Calculated properties

| crystal | theory | remark | r(Te-I), leaving ligand, reactant geometry [Å] | total Wiberg-Mayer bond order to the leaving ligand | relaxed stretching force constant of the bond being broken [N/m] | total Bader charge of the departing ligand in the reactant complex [e] | vertical electronic dissociation energy (unrelaxed fragments) [kJ/mol] |
|---|---|---|---|---|---|---|---|
| the gas-phase reaction TeI → Te + I | PBE0-D3(BJ) | spin-orbit coupling is treated only roughly | 2.644 | 1.20 | 190 | -0.16 | 221 |
| the gas-phase reaction TeClI → TeCl + I | PBE0-D3(BJ) | - | 2.670 | 1.01 | 171 | -0.17 | 215 |